First-principles data

compound	system	method	remark	log10 of the barrier-crossing rate constant in s⁻¹, from an intermediate, at 25 °C	log10 of the barrier-crossing rate constant in s⁻¹, from an intermediate, at 250 °C	log10 of the barrier-crossing rate constant in s⁻¹, from an intermediate, at 600 °C
α-quartz SiO2(0001) with 9.7 F per nm²	etch step (*O)SiF3 + HF(g) + NH3(g) → *OH + NH3(g) + SiF4(g) (HF breaking the last Si-O back bond, with NH3 as the proton's relay; once the site has reacted with 1 HF), 1.44 nm² cell	transition-state theory on HSE06-D3(BJ)//r2SCAN+rVV10	r2SCAN+rVV10 missed its lab check on barriers; a barrierless path may exist; the products lie above the transition state	0.9	5.8	8.5